Within DFT (r2SCAN), the Sn_Si–Hᵢ pair in Si-I (charge +1, Cs symmetry, local vibrational mode: the highest of 2, mainly a stretch of Si-H) (remark: rough, as the stretch pulls hard on its neighbours) is found to have a harmonic frequency of 2157 1/cm, an ω_harm (64-site cell, 1 k-point) of 2096 1/cm and an ω_harm (defect H → D) of 1537 1/cm.
Within DFT (PBEsol), the band of the rock of CH3 bonded to C (the lower in wavenumber of 2 such; 2 modes per cell) at the reacting site after the step O-H* + Hf(MeCp)2Me(OMe) → O-Hf(MeCp)2(OMe)* + CH4 on (0001)-oriented α-Al₂O₃ with a hydroxylated surface (15.3 bridging OH sites/nm²) (A_cell = 1.4 nm²) (remark: such values missed their lab check in r2SCAN+rVV10; the product may have lower forms) is found to have an intensity-weighted mean harmonic frequency of 951 1/cm.
The band of the antisymmetric C-H stretch of CH3 bonded to N (the lower in wavenumber of 2 such; one mode per cell) at the reacting site after the step O-H* + SiMe2(NMe2)2 → O-SiMe2(NMe2)* + HNMe2 on HfO₂(1̄11) (monoclinic, hydroxylated, terminal OH 2.3/nm², bridging OH 2.3/nm²) (A_cell = 1.3 nm²) was studied in rev-vdW-DF2 (remark: such values missed their lab check in r2SCAN+rVV10; the product may have lower forms), where its harmonic vibrational frequency equals 2965 1/cm.
The band of the antisymmetric C-H stretch of CH3 bonded to Si (2 modes per cell) at the reacting site after the step SiH3CH3(g) → SiH2CH3* + H* (at two bonded surface atoms (bare Ge and bare Ge)) on otherwise hydrogen-covered germanium (110) face (A_cell = 1.4 nm²) was studied in DFT (PBEsol) (remark: the product may have lower forms), where its intensity-weighted mean harmonic frequency equals 3043 1/cm.